Calculated properties

With PBEsol ΔSCF on r²SCAN+rVV10 geometries, we obtain for a Sb atom (in ClSb; bonded to Cl, and to O of the surface) of the adsorbed product of the step O-SbCl2* + H → O-SbCl* + HCl (earlier: SbCl3 binds at O-H and loses Cl as HCl) on α-cristobalite SiO₂(101) with 4.9 Q³ silanols/nm² (coverage 0.61 × 10¹⁴ cm⁻²) (remark: its lab check passed, but had no case like this; its calibration, in a metal, may not carry over; the product may have lower forms; less sure, as electrons probably drifted into a level that the hole pulls down; about the mean of a spin-split line) an EB(Sb 3d5/2) (adsorbate-free surface E_vac = 0, calibrated to one experimental line) of 536.15 eV.